Simulation summary

r²SCAN+rVV10 gives the reaction MoO2(acac)2 → MoO2(acac)* + acac* (MoO2(acac)2 = bis(acetylacetonato)dioxomolybdenum) on amorphous TiO₂ with 4.1 OH per 100 Å² of surface (1.46 nm² of surface per supercell) (remark: this method missed its lab check on barriers; a higher saddle may lie on the way; an unconfirmed saddle; one patch of a glass that a learned potential made) a saddle-point energy relative to the isolated reactants of -1.06 eV. r²SCAN+rVV10 gives a loss peak (mostly the O-H stretch of hydrogen-bonded OH bonded to two Al; the higher in wavenumber of 2 such) in the infrared difference spectrum (after less before, reacting groups only, field normal to the surface, 20 cm-1 line width) of the step O-H* + O-MoF5* → (O)2MoF4* + HF (earlier: MoF6 binds at O-H and loses F as HF) on hydroxyl-terminated α-Al₂O₃(0001) (15.3 μ-OH/nm²) (computational cell 1.4 nm² in area) (remark: such values missed their lab check in r2SCAN+rVV10; the product may have lower forms) a harmonic normal-mode frequency of 3827 cm⁻¹. ωB97M-V//ωB97X-D3(BJ) gives the gas-phase ion-pair formation e⁻ + Nb(O)Me2 → Nb(O)Me⁺ + CH3⁻ + e⁻ (remark: not checked against measurements) a 0 K thermochemical limit for the reaction of 10.18 eV. transition-state theory on HSE06-D3(BJ)//r²SCAN+rVV10 predicts that the etch step Cl(g) → Cl (on the site's own Si), with the surface's Si-Si and Si-Si (the named bond) parted (the first reaction of Cl• near the Si-Si back bond of (*Si)2SiCl2; once the site has reacted with 1 Cl2) on Si(111), with one Cl on each top Si atom (1.15 nm² cell) (remark: this method missed its lab check on barriers; an adsorbed atom starts beneath the surface; another bond may react more easily; includes the strain of a crowded layer; semilocal DFT tends to lower or remove radicals' barriers) has a base-10 logarithm of the forward rate constant in s⁻¹ at 25 °C, with the adsorbed state as the initial state of 4.5, a base-10 logarithm of the forward rate constant in s⁻¹ at 250 °C, with the adsorbed state as the initial state of 7.8 and a base-10 logarithm of the forward rate constant in s⁻¹ at 600 °C, with the adsorbed state as the initial state of 9.5. PBE0-D3(BJ)/SMD//B3LYP-D4 gives the H₃PO₄-aided B-O hydrolysis step in the aqueous etching of borosilicate glass (cluster model BF₂-OSi(OH)₃) (3 additional explicit H₂O, etchant at 1 mol L⁻¹, associative reaction path) (remark: this method missed its lab check) a complexation free energy at 25 °C (reactant complex minus separated reactants) of 7.0 kJ mol⁻¹, a ΔG of the first intermediate (adduct) vs. separated reactants at 25 °C of -26.7 kJ mol⁻¹, a ΔG(separated reactants → adduct Int2) at 25 °C of -11.6 kJ mol⁻¹, a G(TS3, B-O breaking) − ΣG(isolated reactants) at 25 °C of 13.0 kJ mol⁻¹ and a Gibbs free energy of the product complex relative to the separated reactants at 25 °C of -27.0 kJ mol⁻¹. r²SCAN+rVV10 gives one He atom in amorphous Nb2O5 (at one cell's lowest site, centred 2.95 Å from the nearest atom of the undisturbed glass, closest contact He to O 2.95 Å, at rest) (remark: a learned potential made the glass) a QTAIM charge of He of -0.01 e, a greatest distance moved by any atom of the glass of 0.01 angstrom and a deformation energy of the glass of 0.00 eV. DFT (r2SCAN) predicts that an unsupported Ø 1.04 nm nanowire with [110] axial orientation, made of tungsten (space group Im3̄m) (24 atoms per unit cell) (remark: this method missed its lab check on elements' work functions; magnetic here, unlike the bulk, perhaps spuriously) has an electron work function of 4.34 eV. scalar-relativistic CCSD(T) predicts that an isolated neutral Kr–Cd atom pair (lowest-lying state found, unrestricted orbitals) (remark: unlike r2SCAN's) has a twice the total spin projection (2S_z) at 0.45 Å of 2, a twice the total spin projection (2S_z) at 0.6 Å of 0.00 and a twice the total spin projection (2S_z) at 0.7 Å of 0.00. r²SCAN + T-matrix and Boltzmann transport gives a substitutional Sn impurity at the Si site in beta-silicon carbide (neutral charge state) (remark: this method missed its lab check; may not be converged in the phonon mesh) a threshold defect concentration (10% decrease in lattice thermal conductivity κ_lat, 300 K) of 1.8e+18 cm^-3 and a threshold defect concentration (50% decrease in lattice thermal conductivity κ_lat, 300 K) of 5.8e+19 cm^-3. r²SCAN+rVV10 predicts that one Hf atom on a free-standing trigonal-prismatic (1H) WS₂ monolayer missing one S atom from its upper face (TS for passing through the sheet) has an E_def(sheet) of 8.27 eV. r²SCAN+rVV10 predicts that the etch reaction LaCl3(s) + CO(g) → LaCl3(CO)(g) of LaCl₃ bulk (space group P63/m) has an overall reaction energy per atom removed of 2.98 eV. r²SCAN with a full core hole gives an O atom (neighbours In at 2.16 Å (which has 6 O), In at 2.16 Å (6 O), In at 2.18 Å (5 O), In at 2.32 Å (6 O)) in In-Zn-O in the amorphous phase (In:Zn at. ratio 1:3) (defect-free, melt-quenched sample 1, broadened by 1 eV, energy scale aligned to the experimental peak of ZnO) (remark: such values missed their lab check; a learned potential made the glass) an O K-edge absorption onset at a cross section of 0.25 Mb of 531.59 eV, a center of gravity of the O K-edge absorption from 528 to 548 eV of 538.24 eV, a position of the 1st of 3 absorption peaks at the O K edge of 534.2 eV, an E_peak (O K-edge XAS, 2nd of 3 peaks) of 537.5 eV and an O K-edge XAS peak energy E_peak (3rd of 3) of 545.1 eV.